Ca$_3$SeC$_3$ (space group Cmmm), uniaxial strain ε = +1% along [010]; PBEsol+D4; calculated smallest valence-to-conduction band gap at the same k-point 0.410 eV
AlGeP (space group P3m1); hybrid DFT (HSE06); calculated smallest valence-to-conduction band gap at the same k-point 1.757 eV
HfCd$_2$O$_4$ (space group C2/m), +0.75% equibiaxial strain in (001); hybrid DFT (HSE06); calculated smallest valence-to-conduction band gap at the same k-point 3.213 eV; ΔE vs. the undeformed cell 0.466 meV atom⁻¹; average of the two in-plane principal stresses (tension taken as positive) 0.679 GPa
Al$_2$LaYO$_6$ (space group R$\bar{3}$); DFT-PBEsol; calculated smallest valence-to-conduction band gap at the same k-point 4.168 eV
BeZn2Te3 (space group P3m1), at 1 GPa; hybrid DFT (HSE06); calculated smallest valence-to-conduction band gap at the same k-point 2.776 eV
mercury(II) cyanamide (space group P2$_1$/c), -3% equibiaxial strain in (010); rev-vdW-DF2; calculated smallest valence-to-conduction band gap at the same k-point 1.875 eV
ZnAg$_2$SiO$_4$ (space group Pc); WC; calculated smallest valence-to-conduction band gap at the same k-point 0.684 eV
ordered Hf$_{0.5}$Zr$_{0.5}$O$_2$ (space group P$\bar{4}$m2), pressurized to 10 GPa; hybrid DFT (HSE06); calculated smallest valence-to-conduction band gap at the same k-point 5.867 eV
ilmenite-type manganese(II) titanate; DFT (r2SCAN); calculated smallest valence-to-conduction band gap at the same k-point 1.992 eV
LiAgNaSb (space group P6$_3$mc), -0.5% equibiaxial strain in (0001); PBEsol0; calculated smallest valence-to-conduction band gap at the same k-point 1.007 eV; ΔE vs. the undeformed cell 0.482 meV atom⁻¹; average of the two in-plane principal stresses (tension taken as positive) -0.478 GPa
Ga4AlAs2Sb3 (space group Imm2); evGW0@r2SCAN; calculated smallest valence-to-conduction band gap at the same k-point 1.064 eV
Al$_4$ZnAs$_4$Se (space group R3m); evGW0@r2SCAN; calculated smallest valence-to-conduction band gap at the same k-point 2.815 eV